Relaxed structures from a DFT study of Co(Me-amd)2 adsorbed on Si-terminated CoSi2(111) precovered with 2.0 Me-amd per nm²

They can include metastable forms and reference structures, such as a clean host or a free molecule. Learned potentials proposed many of the starting structures, and made any amorphous part.

A slab (C12Co48H27N6Si96), relaxed in rev-vdW-DF2 with the first 72 atoms held:
189
Lattice="13.1029 0 0 -6.5515 11.3475 0 0 0 32.5" pbc="T T F"
Si 4.368 0 6
Si 10.919 0 6
Si 1.092 1.891 6
Si 7.643 1.891 6
Si -2.184 3.783 6
Si 4.368 3.783 6
Si 1.092 5.674 6
Si 7.643 5.674 6
Si -2.184 7.565 6
Si 4.368 7.565 6
Si -5.46 9.456 6
Si 1.092 9.456 6
Co 2.184 0 6.772
Co 8.735 0 6.772
Co -1.092 1.891 6.772
Co 5.46 1.891 6.772
Co 2.184 3.783 6.772
Co 8.735 3.783 6.772
Co -1.092 5.674 6.772
Co 5.459 5.674 6.772
Co -4.368 7.565 6.772
Co 2.184 7.565 6.772
Co -1.092 9.456 6.772
Co 5.459 9.456 6.772
Si 0 0 7.544
Si 6.551 0 7.544
Si 3.276 1.891 7.544
Si 9.827 1.891 7.544
Si 0 3.783 7.544
Si 6.551 3.783 7.544
Si -3.276 5.674 7.544
Si 3.276 5.674 7.544
Si 0 7.565 7.544
Si 6.551 7.565 7.544
Si -3.276 9.456 7.544
Si 3.276 9.456 7.544
Si 2.184 0 9.088
Si 8.735 0 9.088
Si -1.092 1.891 9.088
Si 5.46 1.891 9.088
Si 2.184 3.783 9.088
Si 8.735 3.783 9.088
Si -1.092 5.674 9.088
Si 5.459 5.674 9.088
Si -4.368 7.565 9.088
Si 2.184 7.565 9.088
Si -1.092 9.456 9.088
Si 5.459 9.456 9.088
Co 0 0 9.861
Co 6.551 0 9.861
Co 3.276 1.891 9.861
Co 9.827 1.891 9.861
Co 0 3.783 9.861
Co 6.551 3.783 9.861
Co -3.276 5.674 9.861
Co 3.276 5.674 9.861
Co 0 7.565 9.861
Co 6.551 7.565 9.861
Co -3.276 9.456 9.861
Co 3.276 9.456 9.861
Si 4.368 0 10.633
Si 10.919 0 10.633
Si 1.092 1.891 10.633
Si 7.643 1.891 10.633
Si -2.184 3.783 10.633
Si 4.368 3.783 10.633
Si 1.092 5.674 10.633
Si 7.643 5.674 10.633
Si -2.184 7.565 10.633
Si 4.368 7.565 10.633
Si -5.46 9.456 10.633
Si 1.092 9.456 10.633
Si -0.006 0.021 12.18
Si 6.549 0.006 12.181
Si 3.291 1.907 12.192
Si 9.834 1.9 12.187
Si -0.009 3.752 12.18
Si 6.54 3.782 12.173
Si 3.286 5.661 12.178
Si 9.805 5.659 12.176
Si -0.015 7.551 12.163
Si 6.543 7.567 12.176
Si 3.304 9.445 12.177
Si -3.285 9.465 12.166
Co 7.64 1.905 12.94
Co 1.074 5.636 12.905
Co -2.187 7.559 12.942
Co 1.092 9.457 12.921
Co 7.615 9.484 12.922
Co -2.184 11.34 12.947
Co 10.925 0.007 12.954
Co 1.106 1.881 12.952
Co -2.179 3.787 12.96
Co 4.379 3.808 12.996
Co 7.599 5.665 12.971
Co 4.399 7.535 13.003
Si 2.155 7.544 13.55
Si -4.377 7.58 13.564
Si 8.738 0.003 13.656
Si -1.076 1.901 13.739
Si 5.464 1.887 13.69
Si 2.183 3.768 13.718
Si 8.739 3.798 13.705
Si -1.093 5.686 13.718
Si -1.089 9.447 13.682
Si 5.444 9.469 13.742
Si -4.355 11.339 13.73
Si 5.466 5.651 13.855
Si 1.076 5.637 15.205
Si 1.116 9.457 15.236
Si 7.587 9.517 15.225
Si 10.958 0.041 15.276
Si 1.132 1.853 15.274
Si 7.7 1.925 15.256
Si -2.117 3.822 15.286
Si 4.414 3.774 15.323
Si 7.603 5.649 15.316
Si 4.46 7.52 15.322
Si -2.197 7.569 15.269
Si -2.173 11.322 15.269
Co 2.257 7.513 15.762
Co 8.648 7.585 15.773
Co 8.773 0.02 15.929
Co 5.5 1.868 15.964
Co 2.208 3.747 16.027
Co 8.811 3.846 15.994
Co -1.047 5.742 16.038
Co -1.065 9.424 15.972
Co -1.035 1.915 16.052
Co 5.386 9.482 16.08
Co -4.331 11.282 16.058
Co 5.489 5.636 16.4
Si 3.182 5.665 16.566
Si 6.608 7.678 16.639
Si 0.031 11.32 16.608
Si 3.311 1.842 16.688
Si 9.855 1.921 16.657
Si 6.644 3.698 16.741
Si 0.03 3.83 16.723
Si -3.27 5.856 16.729
Si 0.208 7.627 16.737
Si -3.278 9.293 16.718
Si 3.131 9.381 16.719
Si -6.527 11.342 16.743
N 5.398 5.638 18.412
H 4.528 7.546 18.433
N -3.411 6.384 18.544
N -3.212 8.776 18.527
N 2.579 9.337 18.513
H 7.695 1.915 18.61
N 6.538 3.645 18.558
N 0.708 7.84 18.562
H 3.889 10.968 18.619
H 9.87 4.318 18.808
H -0.925 6.566 18.786
H -2.515 10.732 18.762
C 4.701 6.71 19.121
C -3.458 7.596 19.136
C 5.856 4.641 19.158
C 1.68 8.562 19.155
C 7.075 2.51 19.296
C 3.39 10.275 19.311
C 9.614 5.2 19.415
C -0.152 7.016 19.424
C -2.997 9.96 19.379
H 3.716 6.371 19.499
H 6.274 1.854 19.678
H 8.596 5.039 19.805
H -3.942 10.385 19.756
H 0.407 6.184 19.887
H 4.18 9.761 19.886
H 5.291 7.096 19.972
H 2.763 10.872 19.991
H 7.718 2.832 20.132
H -0.636 7.614 20.214
H -2.328 9.731 20.224
H -2.782 5.264 20.257
C 5.607 4.601 20.643
C -3.8 7.633 20.609
C 1.74 8.518 20.666
H 4.538 4.755 20.851
H 8.587 6.841 20.856
H -4.247 8.594 20.883
H 1.584 7.496 21.031
H 2.7 8.87 21.049
H 5.908 3.646 21.082
H 0.946 9.146 21.106
H 6.154 5.407 21.161
H -2.912 7.48 21.245
